[optB86b-vdW] xenon (Im-3m), at a pressure of 2 GPa (remark: doubtful): hole eff. mass (directional harmonic avg.) = 0.936 m_e
[DFT-PBEsol] AuIF6 (Immm): hole eff. mass (directional harmonic avg.) = 0.478 m_e
[DFT-PBEsol] zircon-type lutetium orthovanadate (I4_1/amd), (001) biaxial strain, ε = -3% (remark: doubtful): hole eff. mass (directional harmonic avg.) = 6.608 m_e
[TPSS] Ba3SrO4 (Cmmm): hole eff. mass (directional harmonic avg.) = 0.967 m_e
[DFT-PBEsol] NaInCr2O8 (C2/m) (remark: doubtful): hole eff. mass (directional harmonic avg.) = 2.395 m_e
[r2SCAN+D4] C2H12Ga2N2 (P2_1/c) (remark: doubtful): hole eff. mass (directional harmonic avg.) = 3.645 m_e
[DFT-PBEsol] Li2SnTe3 (Cm), Cm-ordered (remark: doubtful: the gap is so narrow that the bands may be inverted): hole eff. mass (directional harmonic avg.) = 0.334 m_e
[DFT (LDA)] C26H10F2N4S2 (P-1), at a pressure of 4 GPa: hole eff. mass (directional harmonic avg.) = 1.438 m_e